SnReSSe$_{3}$ (space group Pm, No. 6) by PBEsol -> theoretical band gap 0.00 eV